| Compound | Symmetry | System | Theory | Remark | Result |
|---|---|---|---|---|---|
| GaAs | F-43m | Zn on Ga's site at the As core of the 30° Shockley partial, Burgers vector 1/6⟨112⟩, line along ⟨110⟩, glide plane (111), core structure: glide set, with its core atoms paired along the line, one defect per 16.0 Å of line | r2SCAN meta-GGA | - | dNN(Zn) at the dislocation core, q = -1 2.45 Å; Löwdin charge on Zn at the dislocation core in charge state -1 1.24 e; distance from the dislocation core center to the most stable site, q = -1 1.8 Å; excess Voronoi cell volume in the defect-free core at its preferred segregation site (charge state -1) 8.4 % |
| S substituting for Ru at the coincidence interface of RuAl(110) with Ti(0001) | - | substituting on the most compressed Ru site, one solute atom per 1.26 nm², matched at 10:18 surface cells, rotated by 5.3°, Ti strained by -2.2% and -4.2% | r2SCAN meta-GGA | not checked against measurements; an idealized interface, with no sites tried inside the Ti | segregation energy relative to a substitutional site in bulk RuAl (negative = favorable segregation) -0.17 eV |
| O interstitial in an amorphous In-Ga mixed oxide (In:Ga = 3:1 by moles of metal) | - | site whose q = 0 relaxed structure is a peroxide, cation distances 2.11 Å (In) and 2.13 Å (In) for one O, 2.12 Å (In) and 2.14 Å (Ga) for the other | HISS | a learned potential made the glass; not checked against measurements, and a related check on crystals missed; one site in one model; includes a lasting rearrangement of the glass | Ec − ε(0/2-) 1.03 eV; ε(0/2-) − Ev 2.16 eV |
| bare Mo(110) | - | dicarbonyl(methylcyclopentadienyl)(nitrosyl)molybdenum adsorbed on a full inhibitor layer of butanethiol (bound by BuSH → C4H9S* + ½ H2; 5.9 per nm²), less one molecule per cell,, 1.54 nm² cell | transition-state theory on r²SCAN+rVV10 | not checked against measurements; it binds more strongly between the inhibitors; with estimated vibrations | log10 of the rate coefficient for molecular desorption in s⁻¹ at 150 °C 11.9 |
| amorphous SiO2 surface bearing 4.1 OH groups per nm² | - | reaction Ru(tmm)(CO)3 → Ru(tmm)(CO)2* + CO (Ru(tmm)(CO)3 = tricarbonyl(trimethylenemethane)ruthenium) at a full inhibitor layer of pivalic acid (bound by tBuCOOH + OH* → C5H9O2* + H2O; 2.8 per nm²), less one molecule per cell,, in-plane cell area 1.45 nm² | HSE06-D3(BJ)//r²SCAN+rVV10 | not checked against measurements; one patch of a glass that a learned potential made; the slab has a lower form | transition-state energy relative to the separated reactants 1.20 eV; energy barrier with respect to the adsorbed state 1.96 eV; TS energy on the inhibited surface relative to that on the uninhibited surface, each at its best site 0.26 eV; ΔE_rxn (separated reactants → adsorbed products) 0.76 eV; E(separated products) − E(separated reactants) 1.07 eV |
| bare (110) face of tungsten | - | tris(dimethylamino)silane adsorbed on a full inhibitor layer of (dimethylamino)trimethylsilane (bound by SiMe3(NMe2) → SiC5H14N* + ½ H2; 2.0 per nm²), in-plane cell area 1.48 nm² | r²SCAN+rVV10 | not checked against measurements | molecular adsorption energy (negative if bound) -0.62 eV |
| non-crystalline Ga-Zn oxide of metal composition Ga:Zn = 1:5 | - | Zn atom (bonded to 4 O at 1.90 to 2.02 Å), no defects, quench #1 | HSE06 on r²SCAN geometries | such values missed their lab check; a learned potential made the glass | ⁶⁷Zn quadrupolar coupling constant C_Q 18.1 MHz |
| Si | Fd-3m | ordered alloy with Ti on 1 of 16 Si sites, neutral Si15Ti cell of symmetry F-43m, in shear on (111) along [11-2], other stresses relaxed | r2SCAN meta-GGA | not checked against measurements; the structure may change to another form before the highest stress; the functionals may not fail in the same way; earlier instabilities weren't tested | ideal shear strength (first maximum of the true stress) 6.21 GPa; shear strain (engineering) at peak stress 24.5 %; solute-induced relative change in the ideal shear strength (ISS) of the host -34.4 % |
| surface obtained by adsorbing 10.0 HF per nm² on bare a-HfO2 | - | 1.20 nm² slab cell | r²SCAN+rVV10 | a rebuilt layer, which a real surface needn't reach; from a provisional projection; one patch of a glass that a learned potential made | average O-Hf back-bond ICOHP before surface modification (bonds that stay intact, surface O that receives 1 added H) -5.58 eV; final-state average ICOHP of the unbroken back bonds to Hf of surface O atoms having 1 added H neighbours -4.05 eV |
| gas-phase dissociative electron attachment e⁻ + ReO2(NMe2) → ReO(NMe2)⁻ + O | - | - | B2GP-PLYP-D3(BJ)//ωB97X-D3(BJ) | not checked against measurements | thermochemical reaction threshold ΔE(0 K) 6.27 eV |
| clean α-Al2O3(0001) surface | - | surface Al atom (bonded to 3 O, and to C of the adsorbate; 0.6 Å above the adsorbate-free surface's top heavy atom; one of 2 alike) beside reacted AlMe3 (split into CH3Al (on O) and 2 × CH3 (on Al)), θ = 0.73 nm⁻² | r²SCAN+rVV10 | other products may be lower | length of the shortest aluminum–oxygen bond 1.73 Å; distance from Al to its farthest bonded O neighbor 1.88 Å; interatomic distance of the Al-C bond (substrate to adsorbate) 1.95 Å |
| InGaZnO4:Al (R3m) at a doping concentration of 4.9×10²⁰ cm⁻³ (4% of Zn replaced) | - | crystal with separate Ga and Zn layers, neutral dopants in a periodic supercell, undoped r2SCAN lattice parameters, without SOC | r2SCAN meta-GGA | not checked against measurements | band velocity at EF normalised to the undoped value after correction for band folding by the dopant array 1; unfolded spectral weight at the Fermi wave vector kF 99 %; Al contribution to the band at the Fermi level 0.2 %; host band weight on the substitution site before doping (at the Fermi surface) 0.3 % |
| amorphous SiC:H dielectric whose H atomic fraction is 42% (represented by Si40C44H60) | - | one CO2 molecule, lowest-energy interstitial site of one cell, centre 2.25 Å from the nearest pristine host atom, shortest contact with the host O···H 2.35 Å | rev-vdW-DF2 on r²SCAN+rVV10 geometries | not checked against measurements; the glass is a bond-switching model; for the intact gas, which may also react with the glass | solution energy E_sol (gas-phase reference, negative = bound) -0.10 eV |
| amorphous InGaZnO4 surface bearing 6.9 OH groups per nm² | - | reaction C4H9S* → C4H8 + S* + H* at a full inhibitor layer of butanethiol (bound by BuSH + OH* → C4H9S* + H2O; 5.2 per nm²), in-plane cell area 1.16 nm² | transition-state theory on HSE06-D3(BJ)//r²SCAN+rVV10 | r2SCAN+rVV10 missed its lab check on layers' densities and losses; one patch of a glass that a learned potential made; other bonds change too; the loss may only thin the layer; the slab has a lower form; with estimated vibrations | base-10 logarithm of the per-site net rate in s⁻¹ at 150 °C, assuming no competing reactions -11.8; base-10 logarithm of the per-site net rate in s⁻¹ at 250 °C, assuming no competing reactions -7.1; base-10 logarithm of the per-site net rate in s⁻¹ at 350 °C, assuming no competing reactions -3.8; base-10 logarithm of the per-site net rate in s⁻¹ at 450 °C, assuming no competing reactions -1.5 |
| Pd2In | Pnma | structure optimized with r2SCAN, axes chosen so that c > a > b | r²SCAN + Boltzmann transport with a constant mean free path | not checked against measurements | relative resistivity change in a transverse magnetic field (orbital effect, averaged over three axes, B times mean free path of 100 T nm) 2.9 %; relative resistivity change in a transverse magnetic field (orbital effect, averaged over three axes, B times mean free path of 1000 T nm) 54 %; longitudinal orbital MR (three-axis average, field × mean free path = 100 T nm) 2.2 %; longitudinal orbital MR (three-axis average, field × mean free path = 1000 T nm) 36 % |
| bare (111) face of copper | - | reaction C2H3O2* + H2 → AcOH + H* at a full inhibitor layer of acetic acid (bound by AcOH → C2H3O2* + ½ H2; 6.7 per nm²), in-plane cell area 1.48 nm² | optB88-vdW//r²SCAN+rVV10 | r2SCAN+rVV10 missed its lab check on layers' densities and losses; a higher saddle may lie on the way; other bonds change too | energy barrier with respect to the adsorbed state 0.82 eV; transition-state energy relative to the separated reactants 0.78 eV |
| Al(CH3)3 on Al/Ni-terminated NiAl(110) with 8.5 preadsorbed CO per nm² | - | slab cell with a surface area of 0.94 nm² | RPBE//rev-vdW-DF2 | the same calculation in rev-vdW-DF2 missed its lab check on clean surfaces; it may split as it lands | binding energy to the surface (negative if bound) 0.18 eV |
| Rh | Fm-3m | bound vacancy–fluorine pair, fluorine with 9 Rh in its first coordination shell | r2SCAN meta-GGA | - | partial charge on fluorine from Bader analysis -0.68 e; fluorine atomic volume V from Bader partitioning 9.4 Å^3 |
| gas-phase dissociative ionization e⁻ + Ni(CO)2(PMe3) → Ni(CO)2 + PMe3⁺ + 2 e⁻ | - | - | B2GP-PLYP-D3(BJ)//ωB97X-D3(BJ) | not checked against measurements | thermochemical reaction threshold ΔE(0 K) 9.61 eV |
| complex formation in water (NO3⁻ + [Sc(H2O)7]³⁺ ⇌ [Sc(NO3)(H2O)5]²⁺ + 2 H2O) | - | ligand, in any protonation state: nitrate | PBE0-D3(BJ)/SMD//B3LYP-D4 with no outer waters | the same calculation in ωB97M-V/SMD missed its lab check; the method's mean absolute error on like measurements is 8.8 log units | log10 of the complex formation constant at 25 °C 7.0 |
| clean TiN(100) | - | reaction [CH3O]* + Ru(dmbd)(CO)3 → [CH3O]Ru(dmbd)(CO)2* + CO (Ru(dmbd)(CO)3 = tricarbonyl(2,3-dimethylbutadiene)ruthenium) at a full inhibitor layer of trimethoxy(propyl)silane (bound by Si(nPr)(OMe)3 → SiC5H13O2* + CH3O*; 1.7 per nm²), less one molecule per cell,, in-plane cell area 1.78 nm² | optB88-vdW//r²SCAN+rVV10 | not checked against measurements; a spectator ligand has slipped on or left its metal; its electronic state is in doubt | E(separated products) − E(separated reactants) 0.88 eV |
| AlN(10-10) with full NH2 coverage of the surface Al sites and full H coverage of the surface N sites (one per site) | - | reaction N-AlEt2* + NH3 + NH3 → N-AlEt(NH2)* + C2H6 + NH3 (co-reactant's ligand exchange; following N-H* + AlEt3 → N-AlEt2* + C2H6; the grafted Al is bonded to one N and one NH2 of the surface), in-plane supercell area 0.93 nm² | r²SCAN+rVV10 | - | lower bound on ν‡ (imaginary mode, absolute value) 684 1/cm |
| W5Si3 | I4/mcm | tungsten-on-silicon antisite defect (WSi), site with 4 equivalent positions in the cell and 422 symmetry | PBEsol + dilute-defect thermodynamics with r²SCAN vibrations | not checked against measurements | log10 of the equilibrium defect concentration per lattice site at 400 °C in the stoichiometric crystal -13.2; log₁₀ of the thermal-equilibrium defect concentration per lattice site at 400 °C for an 0.2 at.% Si excess -19.1; log₁₀ of the thermal-equilibrium defect concentration per lattice site at 400 °C for an 0.2 at.% W excess -10.2 |
| amorphous In-Ga-Zn oxide (In:Ga:Zn = 1:3:2) | - | In atom (bonded to 6 O; 2.70 Å from the defect) at an O vacancy holding two H (charge +2; as one H on metal and a hydroxyl; the missing O was bonded to 2 Ga and 1 Zn; nearest metals Ga at 1.7 Å, Zn at 1.9 Å, Ga at 2.5 Å, Ga at 3.1 Å and In at 3.5 Å) | HSE06 on r²SCAN geometries | such values missed their lab check, which had only other elements; a learned potential made the glass | ¹¹⁵In quadrupole coupling C_Q (eQV_zz/h) 282 MHz |
| surface step CH3CN* + O* → CH2CN* + OH* on the (0001) face of cobalt | - | - | optB88-vdW//rev-vdW-DF2 | not checked against measurements | energy change of the surface reaction, each species adsorbed on its own 0.74 eV |
| O2 coadsorbed with acac on Ru(0001) (acac preadsorbed at 2.5 nm⁻²) | - | 1.59 nm² cell, acac: acetylacetonate | rev-vdW-DF2 | an adsorbed state may be short-lived | shortest O-Ru distance (adsorbate O, surface Ru) 2.00 Å; O–O bond distance in the adsorbate 1.49 Å |
| CaF2 | Fm-3m | interstitial O | r2SCAN meta-GGA | the spin is unsure; a lower state may be missing | number of unpaired electrons (q = +1) 1; number of unpaired electrons (q = 0) 2; m_loc(O), q = +1, PAW-sphere projection 0.60 Bohr magnetons; m_loc(O), q = 0, PAW-sphere projection 1.40 Bohr magnetons |
| amorphous In-Ga-Zn oxide (In:Ga:Zn = 2:1:2) | - | Ga atom (bonded to 4 O; 3.78 Å from the defect) at an O vacancy holding two H (charge 0; as two H on metals; the missing O was bonded to 2 In, 1 Ga and 1 Zn; nearest metals Zn at 1.9 Å, In at 2.2 Å, Ga at 2.3 Å, In at 2.6 Å and Zn at 3.1 Å) | r2SCAN meta-GGA | not checked against measurements; a learned potential made the glass; includes a lasting rearrangement of the glass; with the core hole its sign may differ | initial-state Ga 1s core-level shift (CLS) from the mean Ga binding energy in the defect-free film 0.00 eV; Ga 1s binding energy shift without final-state effects, relative to the same atom in the absence of the defect 0.02 eV |
| β-Si3N4(0001) with 6.0 NH2 and 6.0 NH per nm² | - | reaction N-H* + Si(nPr)(OMe)3 → N-Si(nPr)(OMe)2* + MeOH (first ligand exchange), 1.50 nm² cell | rev-vdW-DF2//r²SCAN+rVV10 | not checked against measurements | E_ads before reaction (negative = bound) -0.69 eV; E(separated products) − E(separated reactants) 0.01 eV; reaction energy from separated reactants to separated products, best site found -0.08 eV; energy change from separated reactants to products still adsorbed on the surface -0.44 eV; desorption energy of the gaseous product 0.45 eV |
| YAl3N4 | Cm | tungsten substitutional on aluminum (WAl), ordered compound, not a random alloy, Wyckoff site 2a, 4 × N at d_avg = 1.96 Å | r²SCAN with HSE06 band edges | an unsure finite-size correction; such peaks were too low in GaN | luminescence band maximum for radiative capture of an electron by the defect with charge +3 1.07 eV |
| the gas-phase reaction WI5 → WI4 + I | - | - | a collision-limit estimate on ωB97M-V//PBE0-D3(BJ) | not checked against measurements; unsure, as CCSD(T) disagrees | maximum possible log10 k∞ at 200 °C, k∞ in s⁻¹ 6.5; maximum possible log10 k∞ at 300 °C, k∞ in s⁻¹ 8.1; maximum possible log10 k∞ at 400 °C, k∞ in s⁻¹ 9.3 |
| second transition state in the aqueous cleavage of the Ge-F bond of [GeF5-F]²⁻ by water | - | 3 further explicit waters, in pure water, dissociative path; at this point: Ge-O forms | ωB97M-V/SMD//B3LYP-D4 | continuum solvation is poor at so high a charge | IAO partial charge of the central Ge 1.96 e; partial charge on the leaving fluorine from intrinsic atomic orbital analysis -0.67 e; Wiberg bond order (WBO) of the forming germanium–oxygen bond 0.03 |